| Compound | Space group | System | Functional | Remark | Result |
|---|---|---|---|---|---|
| reaction SiH₂I₂* → SiH₂I* + I* on Si-terminated MnP-type RhSi(011) (axes b < a < c) precovered with 10.1 F per nm² | - | slab area 1.58 × 10⁻¹⁴ cm² per cell | RPBE//rev-vdW-DF2 | the layer has a lower arrangement that the search missed; the barrier may be too high, as the path starts above the reactants' lowest state; the surface itself rearranges; counts from the reactant's rearranged layer; the top may be too high, as its layer is in a higher form than the reactant's; may include a further rebuilding of the surface | energy of the transition state relative to the gas-phase reactant 3.99 eV |
| the reaction HCOOH* → HCO* + OH* on Ru(0001) precovered with 1.9 (MeCp) per nm² | - | 1.59 nm² cell | r2SCAN+rVV10//rev-vdW-DF2 | the same calculation in rev-vdW-DF2 missed its lab check on clean surfaces' barriers; the clean surface's cell may differ in width | energy of the transition state less that on the clean surface, both relative to the gas 0.10 eV |
| β-Si₃N₄(10-10) surface bearing 4.5 NH₂ and 4.5 NH per nm², with adsorbed O₂ | - | molecular adsorption, coverage 0.76 nm⁻² | RPBE-D3//r2SCAN+rVV10 | not checked against measurements; at best metastable, as a reacted form is lower in r2SCAN+rVV10 | adsorption energy (negative if bound) -0.15 eV |
| substitutional chlorine impurity (Cl_O) in an amorphous oxide of In and Zn in the atomic ratio 2:1 | - | in place of an O atom that was bonded to Zn at 1.96 and 2.04 Å and In at 2.13 and 2.20 Å, Fermi level at the bottom of the conduction band, with 1/2 Cl₂ and 1/2 O₂ as references | HISS | a learned potential made the glass; not checked against measurements; one site in one model | formation energy (charge +1) 1.66 eV |
| Al₃Li | #221 | chlorine interstitial defect | RPBE + defect scattering theory | not checked against measurements; less reliable, as a host atom has left its site | residual resistivity in the dilute limit 13.1 μΩ cm per at.% |
| a-GaZnO (Ga:Zn = 1:2) | - | Zn atom (neighbours O at 1.93, 1.94 and 2.00 Å; H at 1.69 Å; nearest metal Ga at 2.90 Å; 1.69 Å from the defect) at interstitial H (charge -1; as H on metal; nearest metals Zn at 1.7 Å, Ga at 1.8 Å, Ga at 2.7 Å, Zn at 2.8 Å and Zn at 3.0 Å) | HSE06 ΔSCF on r2SCAN geometries | not checked against measurements; a learned potential made the glass; usually not the lowest form at this charge; includes a lasting rearrangement of the glass; without the cell's charged background, about 0.2 eV higher per unit of positive charge | core-level Zn 2p binding-energy shift (relative to its element's mean in the defect-free film) 0.00 eV |
| normal spinel magnesium aluminate | - | substitutional ruthenium impurity at the aluminum site | r2SCAN | - | Bader charge of the Ru atom (defect charge +2) 2.16 e; Bader charge of the Ru atom (defect charge +1) 1.85 e; Bader charge of the Ru atom (defect charge 0) 1.45 e; Bader charge of the Ru atom (defect charge -1) 0.97 e |
| pre-reaction complex of the gas-phase ligand exchange MoF₅ + SiH₃N(CH₃)₂ → Mo(N(CH₃)₂)F₄ + SiH₃F | - | doublet spin state | r2SCAN-D4//ωB97X-D3(BJ) | not checked against measurements | enthalpy at 298 K relative to the separated reactants -123.3 kJ/mol |
| bare alpha-Al₂O₃ (0001) | - | F atom (bonded to Ta; one of 2 alike) of intact adsorbed TaF5, at a coverage of 0.73/nm² | HSE06 ΔSCF on r2SCAN+rVV10 geometries | its lab check passed, but had no case like this | core-level F 1s binding energy (from the vacuum level of the adsorbate-free surface, calibrated to one measured line) 689.82 eV |
| HZO | #7 | pair made of a substitutional lanthanum impurity at the zirconium site and a substitutional tantalum impurity at the hafnium site, polar orthorhombic phase, Hf and Zr in alternate (001) planes, charge 0, atom: O with 1 Ta at 1.93 Å, 1 Zr at 2.13 Å and 1 La at 2.25 Å, 1.9 Å from the defect | PBEsol ΔSCF on r2SCAN geometries | such values missed their lab check | core-level O 1s binding-energy shift (relative to the same site in the perfect crystal) 0.10 eV; core-level O 1s binding-energy shift (relative to the mean over O's sites in the perfect crystal) -0.12 eV |
| antipolar orthorhombic (Pbca) HfO2 with Sr on 6.25% of the cation sites and Nb on 12.5% of the cation sites | - | stress-free, one quasi-random Hf26Nb4Sr2O64 cell | HSE06 on r2SCAN+rVV10 geometries | not checked against measurements | highest filled level relative to the polar Pca21 phase's (aligned at the anions) 0.47 eV; lowest empty level relative to the polar Pca21 phase's (aligned at the anions) -0.16 eV |
| Ni incorporated on an interfacial Sc lattice site in a commensurate Al₃Sc(111)/Ti(0001) heterostructure | - | one solute atom per 0.87 nm², with Ti strained -1.6% and -1.6% to fit a 1:4 surface-cell match at 0° rotation | RPBE | the same calculation in r2SCAN missed its lab check; an idealized interface, with no sites tried inside the Ti; the conductor would break within itself first | Rice-Wang change in the work of separation per solute atom (negative if embrittling) (solute on the Ti fracture surface) 1.47 eV |
| antipolar orthorhombic (Pbca) Hf0.5Zr0.5O2 with La on 12.5% of the cation sites and compensating vacancies on 3.12% of the O sites | - | clamped to the polar phase's (111) plane at -2% biaxial strain, in its own lowest orientation, one quasi-random Hf14Zr14La4O62 cell | PBEsol | not checked against measurements | calculated band gap (counting any defect levels) 3.81 eV |
| S GB diffusion in fcc Rh (along the Σ3(112)[1-10] STGB) | - | - | PBEsol | the same calculation in r2SCAN missed its lab check | segregation energy from its most stable site in bulk Rh (negative if bound) -1.32 eV |
| Ir self-diffusion along the coincidence interface of Ir(111) with Ti-terminated TiN(111) | - | near-coincidence 16:13 cell, rotated through 13.9°, TiN layer under 0.8% and 0.8% in-plane strain | PBEsol | the same calculation in r2SCAN missed its lab check; an idealized interface; metastable, as the host can rebuild around the defect | activation energy including any defect formation (along [-101]) 3.83 eV; activation energy including any defect formation (along [1-21]) 3.83 eV; activation energy in the easiest direction minus the bulk's -0.87 eV |
| zinc-blende gallium arsenide | - | cobalt interstitial defect, charge +1, spin 1, about Td symmetry, nucleus: As with 4 Ga at 2.41 to 2.46 Å, 4.98 Å from the atom with the most spin, mean of 4 alike | r2SCAN on HSE06 geometries | - | quadrupole coupling eQVzz/h of ⁷⁵As 30.7 MHz; net spin on the atom (in its Voronoi cell) -0.001 electrons |
| Pt(111) slab with adsorbed atomic I | - | - | rev-vdW-DF2 | this method missed its lab check on binding energies | harmonic free energy of adsorption at 10 Pa (200 °C) -1.97 eV; harmonic free energy of adsorption at 10 Pa (300 °C) -1.76 eV; harmonic free energy of adsorption at 10 Pa (400 °C) -1.55 eV |
| α-cristobalite SiO2(101) with 4.9 single silanols per nm² | - | band of the O-H stretch of weakly hydrogen-bonded OH bonded to Si (the higher in wavenumber of 2 such; 2 modes per cell) at the reacting site before the step O-H* + SiMe3(NEt2) → O-SiMe2(NEt2)* + CH4, 1.6 nm² cell | rev-vdW-DF2 | such values missed their lab check in r2SCAN+rVV10 | harmonic wavenumber (intensity-weighted mean) 3622 cm-1 |
| solid Fe(C12H20P)2 (C12H20P has SMILES CCc1[p-]c(CC)c(CC)c1CC) | - | C2/c molecular crystal with 4 formula units in the primitive unit cell | rev-vdW-DF2 | - | mean Fe-P bond length 2.286 Å; mean Fe-C bond length 2.073 Å; shortest intermolecular H-H contact 2.22 Å; shortest intermolecular P-H contact 2.93 Å; shortest intermolecular C-H contact 2.85 Å |
| adsorbate-free monoclinic WO₃(001) surface | - | ordered monolayer of the thiol C6HF5S (R-SH → RS* + H*, R = pentafluorophenyl, H* on a surface anion), 1-molecule cell, 1.84 molecules/nm² | rev-vdW-DF2 | protons moved, so the layer isn't quite the equation's product | mean number of bonds to the surface 1 per molecule; bond length from the molecule's S to the surface's W 2.98 Å |
| dissociation of adsorbed SiH₃CH₃ into adsorbed CH₃ and SiH₃ on the Si-terminated (111) surface of C54 TiSi₂ carrying 17.6 Ti atoms per nm² | - | slab area 1.36 × 10⁻¹⁴ cm² per cell | harmonic transition-state theory on r2SCAN+rVV10//rev-vdW-DF2 | the same calculation in rev-vdW-DF2 missed its lab check on clean surfaces' barriers; the program warned about an electronic state; an adsorbed state may be short-lived; it may split as it lands; the barrier may be far too high, as the path may not begin at the reactant's lowest pose; the path may rise further; only an estimate, as no saddle converged; further bonds break past the saddle | log10 of the forward rate constant in s⁻¹ (200 °C) -6.2; log10 of the forward rate constant in s⁻¹ (300 °C) -2.6; log10 of the forward rate constant in s⁻¹ (400 °C) -0.2 |
| H/InP(110) with 10.9 H atoms nm⁻² adsorbed on the originally clean surface | - | removal of one surface atom as InH(g), periodic surface cell, 1.47 nm² in area | HSE06//r2SCAN+rVV10 | not checked against measurements; a rebuilt layer, which a real surface needn't reach; an upper bound | removal energy (at the easiest site found, with any ligands taken from the surface) 2.85 eV |
| interstitial H near the Si(001)/Si₄O₅N₂ interface | - | distance to interface 1 = 0.0 Å, in a-Si₄O₅N₂, CN(Si) = 1 at q = +1, CN(Si) = 1 at q = -1 | HSE06 | one site in one model | net spin moment (charge state -1) 0.00 μB; length of the H atom's shortest bond, to Si (charge state -1) 1.471 Å; intrinsic atomic orbital (IAO) charge of the H atom (charge state -1) -0.10 e |
| a-InGaO (In:Ga = 3:1) | - | 108 O atoms, pristine structure from quench run 8 | r2SCAN with semicore states | such values missed their lab check; a learned potential made the glass | mean size of the quadrupole coupling C_Q of ¹⁷O (over all) 3.33 MHz; mean size of the quadrupole coupling C_Q of ¹⁷O (over the 44 bonded to 3 metals) 4.68 MHz; mean size of the quadrupole coupling C_Q of ¹⁷O (over the 63 bonded to 4 metals) 2.36 MHz |
| 4H-silicon carbide | #186 | pair made of a substitutional magnesium impurity at the silicon site and a substitutional sulfur impurity at the carbon site, 4H, q = +1, S = 1/2, C(k) and Si(k) sites, approximately C1 symmetry | DD-PBE0 on HSE06 geometries | - | net spin on all the C atoms 0.91 electrons; net spin on all the Mg atoms 0.05 electrons; net spin on all the S atoms 0.01 electrons; net spin on all the Si atoms 0.03 electrons |
| antipolar orthorhombic (Pbca) ZrO2 with N on 3.12% of the anion sites and Cl on 3.12% of the anion sites | - | Zr₃₂O₆₀N₂Cl₂ supercell, zero stress | r2SCAN+rVV10 | not checked against measurements | calculated band gap (counting any defect levels) 3.83 eV |
| CH₃OH* → CH₂OH* + H* on Ir(111) precovered with 7.8 Cl/nm² | - | slab area 1.03 × 10⁻¹⁴ cm² per cell | r2SCAN+rVV10//rev-vdW-DF2 | not checked against measurements; the layer rearranges into a higher form than its reference, and a lower one may exist; the search may have missed a lower arrangement of the layer | reaction energy (each species adsorbed separately) 0.58 eV |
| amorphous indium gallium zinc oxide with an atomic ratio of In:Ga:Zn = 1:3:6 | - | Zn atom (with a share of the trapped electrons; neighbours O at 1.91, 2.00 and 2.12 Å; nearest metal Zn at 2.48 Å; 3.45 Å from the defect) at interstitial H (charge -1; as a hydroxyl; nearest metals Zn at 2.4 Å, Ga at 2.4 Å, Zn at 2.5 Å, Zn at 2.6 Å and Ga at 2.6 Å) | r2SCAN | not checked against measurements; a learned potential made the glass; metals trap two of the electrons, and in HSE06 such forms are almost never as stable as charge +1; includes a lasting rearrangement of the glass; without the cell's charged background, about 0.2 eV higher per unit of positive charge; with the core hole its sign may differ | initial-state Zn 1s binding-energy shift (relative to its element's mean in the defect-free film) 0.79 eV; initial-state Zn 1s binding-energy shift (relative to the same atom without the defect) 0.59 eV |
| near-interfacial O_i defect in an a-HfO₂/a-InGa₃Zn₂O₈ stack | - | 4.1 Å from interface 2 in a-HfO₂, coordinated by 2 Hf and 1 O in the 0 charge state and by 5 Hf in the -2 charge state | HISS | one site in one model; a metastable level in HSE06; its depth differs with its charge; the same calculation in HSE06 missed its lab check | transition level above valence band of amorphous InGa3Zn2O8 (0/-1) 2.69 eV |
| a-InZnO (In:Zn = 1:1) | - | Zn atom (bonded to 4 O; 3.62 Å from the defect) at an O vacancy with one H 2.2 Å away (charge -1; as H on metal; the missing O was bonded to 2 In and 1 Zn; the metals nearest to the vacant site are Zn at 1.7 Å, In at 1.7 Å, In at 1.9 Å, Zn at 3.1 Å and Zn at 3.5 Å) | r2SCAN | such values missed their lab check; a learned potential made the glass; it may ionize in a larger cell; metals trap two of the electrons, and in HSE06 such forms are almost never as stable as charge +1 | quadrupole coupling C_Q of ⁶⁷Zn 29.4 MHz; field-gradient asymmetry η 0.22 |
| amorphous In-Zn oxide (In:Zn = 1:3) | - | O atom (bonded to 1 In and 3 Zn; 2.22 Å from the defect) at an O vacancy with one H 2.4 Å away (charge -1; as H on metal; the missing O was bonded to 1 In and 3 Zn; the metals nearest to the vacant site are In at 1.7 Å, Zn at 1.8 Å, Zn at 2.0 Å, Zn at 2.3 Å and In at 3.3 Å) | r2SCAN | such values missed their lab check; a learned potential made the glass; it may ionize in a larger cell; metals trap two of the electrons, and in HSE06 such forms are almost never as stable as charge +1 | quadrupole coupling C_Q of ¹⁷O -1.64 MHz; field-gradient asymmetry η 0.88 |
| H₁₂Si₁₀₈ model of a-Si:H with 10% H | - | reaction Si-Si + H2S → Si-SH + H-Si of one molecule with one Si-Si bond, at one 2.45 Å bond picked for a low product, with the attacked Si bonded to 1 H and 3 Si, and the leaving Si to 4 Si at angles of 109°, 119° and 122° to the bond | transition-state theory on r2SCAN+rVV10 | not checked against measurements; a learned potential made the glass; other bonds change too; may be several orders of magnitude too high; no tunnelling or back reaction | log10 of the rate constant in s⁻¹ (once the molecule is beside the bond, 25 °C) -14.7 |